crystal, case, functional, remark, ¹⁷O QCC (C_Q) [MHz]
a-InGaZnO4 (cooling rate 270 K/ps), "O atom (bonded to 1 In and 3 Zn; 3.26 Å from the defect) at an O vacancy (charge +2; the missing O was bonded to 2 In and 1 Ga; nearest metals In at 2.6 Å, In at 2.6 Å, Zn at 2.8 Å, In at 2.9 Å and Ga at 3.1 Å)", HSE06 on r2SCAN geometries, such values missed their lab check; a learned potential made the glass, 1.96